DFT results

| formula | space group | case | method | result |
|---|---|---|---|---|
| Ti3CuO | Cmcm, no. 63 | (010) slab | r2SCAN | specific surface energy 2.03 J m-2 |
| MgGa2O4 | P4122 | - | r2SCAN | G-modulus 101 GPa; Young's modulus of elasticity 259 GPa |